Computed values

According to transition-state theory on r2SCAN+rVV10, the reaction Hf(NMe2)4 → C8H23HfN4* + H* (by C-H scission; Hf(NMe2)4 = tetrakis(dimethylamido)hafnium) at a full inhibitor layer of butanethiol (bound by BuSH → C4H9S* + ½ H2; 5.9 per nm²), less one molecule per cell, on clean copper (100) surface (cell footprint 1.01 nm², gas pressure set to 10 Pa) (remark: not checked against measurements; a higher saddle may lie on the way; a product has no bond to the surface, and might desorb; the reference layer relaxed to a lower form; with estimated vibrations) has a log10 kr (reverse reaction, kr in s⁻¹) at 250 °C of -8.0. At the r2SCAN+rVV10 level, (cyclopentadienyl)trimethoxohafnium adsorbed on a full inhibitor layer of aniline (bound by aniline → C6H6N* + ½ H2; 2.7 per nm²) on clean tungsten (110) surface (1.48 nm² supercell) (remark: not checked against measurements) shows a non-dissociative adsorption energy (negative if bound) of -0.92 eV. According to optB88-vdW//r2SCAN+rVV10, Si(NCO)4 adsorbed on a full inhibitor layer of (dimethylamino)trimethylsilane (bound by SiMe3(NMe2) + H* → SiC3H9* + C2H7N; 0.7 per nm²) on methylated amorphous SiO₂ with 2.8 Si-CH₃/nm² and 1.4 OH/nm² (model of SiOCH) (1.45 nm² supercell) (remark: not checked against measurements; one patch of a glass that a learned potential made; the slab may have a lower form) has a non-dissociative adsorption energy (negative if bound) of -0.97 eV. According to transition-state theory on ωB97M-V//r2SCAN+rVV10, the reaction HfCl4 → HfCl3* + Cl* at a full inhibitor layer of pinacolborane (bound by HBpin + H* → BC6H12O2* + H2; 3.3 per nm²), less one molecule per cell, on amorphous HfO₂ with 6.7×10¹⁴ OH/cm² (cell footprint 1.19 nm², gas pressure set to 10 Pa) (remark: not checked against measurements; from a constrained structure, not a true saddle; one patch of a glass that a learned potential made; the product can fall back, so it assumes a further step that takes 1 s; the top may be a constrained point on the way into the layer; with estimated vibrations) has a log10(net TOF / s⁻¹) at 150 °C, without competing reactions of 4.1, a log10(net TOF / s⁻¹) at 250 °C, without competing reactions of 1.4 and a log10(net TOF / s⁻¹) at 350 °C, without competing reactions of -0.9.